Calculations on CsBa₂IO₆ (space group P4/nmm) with DFT-PBE yield a ρ of 5.82 g/cc, an energy relative to competing phases of -33 meV per atom and an atomisation energy per atom of 4.16 eV atom⁻¹.